compound	system	theory	remark	result
gaseous BiF	-	PBE0-D3(BJ)	spin-orbit coupling is treated only roughly	μ 3.10 D; energy of the highest occupied molecular orbital -6.22 eV; calculated HOMO-LUMO energy gap 3.43 eV; zero-point vibrational energy (ZPVE) 3.3 kJ/mol; absolute entropy at 298 K (standard state) 243 J/(mol K); harmonic IR peak position of the most intense band 556 cm-1
gaseous [Mo(OiPr)4]2	-	PBE0-D3(BJ)	a ground state's spin is unsure	μ 0.15 D; energy of the highest occupied molecular orbital -5.01 eV; calculated HOMO-LUMO energy gap 3.86 eV; zero-point vibrational energy (ZPVE) 2069.1 kJ/mol; absolute entropy at 298 K (standard state) 1130 J/(mol K); harmonic IR peak position of the most intense band 3131 cm-1
gaseous HfI3	-	PBE0-D3(BJ)	-	μ 0.01 D; energy of the highest occupied molecular orbital -5.98 eV; calculated HOMO-LUMO energy gap 3.49 eV; zero-point vibrational energy (ZPVE) 4.3 kJ/mol; absolute entropy at 298 K (standard state) 395 J/(mol K); harmonic IR peak position of the most intense band 219 cm-1
gaseous P(OEt)	name: ethoxophosphorus	ωB97M-V without VV10//ωB97X-D3(BJ)	-	molecular dipole moment 1.95 D
an isolated pair of neutral Sc and La atoms	lowest electronic state found, positive if the La end is positive	scalar-relativistic r2SCAN	-	dipole moment at a separation of 2.2 Å 1.78 D; dipole moment at a separation of 2.4 Å 2.76 D
gaseous WO2Br2	-	PBE0-D3(BJ)	-	μ 2.22 D; energy of the highest occupied molecular orbital -9.36 eV; calculated HOMO-LUMO energy gap 5.98 eV; zero-point vibrational energy (ZPVE) 22.0 kJ/mol; absolute entropy at 298 K (standard state) 365 J/(mol K); harmonic IR peak position of the most intense band 1023 cm-1
gaseous ZrCl3(OSiMe3)	name: trichloro(trimethylsiloxo)zirconium	ωB97M-V without VV10//ωB97X-D3(BJ)	-	molecular dipole moment 3.52 D
gaseous GeCl2(NHMe2)	-	PBE0-D3(BJ)	-	μ 6.01 D; energy of the highest occupied molecular orbital -7.01 eV; calculated HOMO-LUMO energy gap 6.24 eV; zero-point vibrational energy (ZPVE) 258.0 kJ/mol; absolute entropy at 298 K (standard state) 401 J/(mol K); harmonic IR peak position of the most intense band 334 cm-1
an isolated pair of neutral F and Rb atoms	lowest electronic state found, positive if the Rb end is positive	scalar-relativistic r2SCAN	-	dipole moment at a separation of 0.15 Å 0.55 D; dipole moment at a separation of 0.2 Å 0.34 D; dipole moment at a separation of 0.25 Å -0.46 D; dipole moment at a separation of 0.3 Å -0.10 D; dipole moment at a separation of 0.35 Å 1.89 D; dipole moment at a separation of 0.4 Å 2.33 D
gaseous Si(vinyl)3	name: trivinylsilicon	ωB97M-V without VV10//ωB97X-D3(BJ)	-	molecular dipole moment 0.46 D
gaseous SiH2Me	name: dihydrido(methyl)silicon	ωB97M-V without VV10//ωB97X-D3(BJ)	-	molecular dipole moment 0.87 D
gaseous AlMe(NEtMe)	name: (ethylmethylamido)(methyl)aluminium	ωB97M-V without VV10//ωB97X-D3(BJ)	-	molecular dipole moment 0.52 D
gaseous Rh(OMe)	name: methoxorhodium	ωB97M-V without VV10//ωB97X-D3(BJ)	-	molecular dipole moment 3.10 D
gaseous Hf(nPr)(OMe)3	-	PBE0-D3(BJ)	-	μ 1.90 D; energy of the highest occupied molecular orbital -6.61 eV; calculated HOMO-LUMO energy gap 6.27 eV; zero-point vibrational energy (ZPVE) 567.1 kJ/mol; absolute entropy at 298 K (standard state) 575 J/(mol K); harmonic IR peak position of the most intense band 1224 cm-1
gaseous Hf(OSi(NH2)3)(CH3)2Cp	-	ωB97X-D3(BJ)	-	molecular dipole moment 1.78 D
gaseous In(NH2)	-	PBE0-D3(BJ)	-	μ 0.14 D; energy of the highest occupied molecular orbital -6.47 eV; calculated HOMO-LUMO energy gap 5.05 eV; zero-point vibrational energy (ZPVE) 59.6 kJ/mol; absolute entropy at 298 K (standard state) 262 J/(mol K); harmonic IR peak position of the most intense band 247 cm-1
gaseous SiH3SiHCl2	-	ωB97X-D3(BJ)	-	molecular dipole moment 1.58 D
gaseous OsH(O)3(OH)	-	ωB97X-D3(BJ)	a species has a lower, rearranged form	molecular dipole moment 0.72 D
gaseous MoPhCl5	name: pentachloro(phenyl)molybdenum	ωB97M-V without VV10//ωB97X-D3(BJ)	-	molecular dipole moment 3.07 D
gaseous Ga(NMe3)H3	from the crystal with space group R3	rev-vdW-DF2	-	molecular dipole moment 4.63 D; lowest harmonic vibrational frequency 129 cm-1; average Ga–N bond length 2.156 Å
gaseous Pt(NH2NH)(acac)	acac: acetylacetonate	ωB97X-D3(BJ)	-	molecular dipole moment 2.47 D
gaseous Al3(OMe)3Cl6	from the crystal with space group P21/c, 4 formula units per primitive cell	rev-vdW-DF2	-	molecular dipole moment 2.28 D; lowest harmonic vibrational frequency 18 cm-1; average Al–Cl bond length 2.107 Å; average Al–O bond length 1.834 Å
gaseous AlC3H8N, the monomer of Al6(C3H7N)6H6 (C3H7N has SMILES CC(C)[N-2])	from the crystal with space group P-1, 4 formula units per primitive cell	rev-vdW-DF2	-	molecular dipole moment 1.09 D
gaseous AsMe2(OSiMe3)	-	PBE0-D3(BJ)	-	μ 0.68 D; energy of the highest occupied molecular orbital -6.67 eV; calculated HOMO-LUMO energy gap 6.47 eV; zero-point vibrational energy (ZPVE) 496.1 kJ/mol; absolute entropy at 298 K (standard state) 502 J/(mol K); harmonic IR peak position of the most intense band 953 cm-1
single gas-phase pair of neutral K and Co atoms	lowest state found, positive when the dipole vector (− to +) points toward Co	scalar-relativistic r2SCAN	-	dipole moment at a separation of 0.2 Å 1.36 D; dipole moment at a separation of 0.25 Å -4.15 D; dipole moment at a separation of 0.3 Å -3.80 D; dipole moment at a separation of 0.35 Å -3.83 D; dipole moment at a separation of 0.4 Å -3.88 D; dipole moment at a separation of 0.45 Å -3.84 D
gaseous AlMe2Cl(NMe3)	-	PBE0-D3(BJ)	-	μ 5.74 D; energy of the highest occupied molecular orbital -7.07 eV; calculated HOMO-LUMO energy gap 6.59 eV; zero-point vibrational energy (ZPVE) 516.9 kJ/mol; absolute entropy at 298 K (standard state) 460 J/(mol K); harmonic IR peak position of the most intense band 686 cm-1
gaseous Ru(Me-amd)2(CO)	Me-amd: N,N'-dimethylacetamidinate	ωB97X-D3(BJ)	-	molecular dipole moment 2.30 D
gaseous Hf(N(SiH3)2)(MeCp)(CH3)2	-	ωB97X-D3(BJ)	-	molecular dipole moment 1.84 D
gaseous BMe2(NMe2)	name: (dimethylamino)dimethylborane	ωB97M-V without VV10//ωB97X-D3(BJ)	-	molecular dipole moment 1.23 D
single gas-phase pair of neutral Si and Ga atoms	lowest state found, positive when the dipole vector (− to +) points toward Ga	scalar-relativistic r2SCAN	-	dipole moment at a separation of 0.5 Å 0.54 D; dipole moment at a separation of 0.6 Å 1.76 D; dipole moment at a separation of 0.7 Å 0.55 D; dipole moment at a separation of 0.8 Å 0.37 D; dipole moment at a separation of 0.9 Å 0.27 D; dipole moment at a separation of 1 Å 0.06 D
gaseous Al(NMe2)3	name: tris(dimethylamido)aluminium	ωB97M-V without VV10//ωB97X-D3(BJ)	-	molecular dipole moment 0.00 D
gaseous Zn(MeCp)2	name: bis(methylcyclopentadienyl)zinc	ωB97M-V without VV10//ωB97X-D3(BJ)	-	molecular dipole moment 1.59 D